DFT results

Na3Ba2SrAsSb2 in Amm2 | WC (remark: doubtful: it includes the strain energy of another functional's geometry) | ΔE_f -0.94 eV/atom
TaMoSe4 in Pm | optPBE-vdW (remark: doubtful: it includes the strain energy of another functional's geometry) | ΔE_f -0.71 eV/atom
BSe in Fmm2 | rVV10 | ΔE_f -0.10 eV/atom
Sc2NO in C2/c | r²SCAN+rVV10 | ΔE_f -2.86 eV/atom
ordered Ta0.5Nb0.5PtSi in Pmn21 | OFR2 (remark: doubtful: it includes the strain energy of another functional's geometry) | ΔE_f -0.75 eV/atom
SrMgPdSi2 in I-4m2 | SevenNet-0 (machine-learned potential) | ΔE_f -0.57 eV/atom
ordered Mg0.25Zn0.75WN2 in C2/m | r²SCAN | ΔE_f -0.60 eV/atom
ZrVAg in P4/nmm | HSE (remark: doubtful: it includes the strain energy of another functional's geometry) | ΔE_f 0.01 eV/atom
LaAl2C2 in P-3m1 | GGA-PBEsol | ΔE_f -0.29 eV/atom
AgHg2AlTe4 in I-42m | r²SCAN | ΔE_f -0.32 eV/atom
Zr6NbBi in Amm2 | GGA-PBEsol | ΔE_f -0.07 eV/atom
Li2TlICl2 in I-42m | r²SCAN | ΔE_f -1.60 eV/atom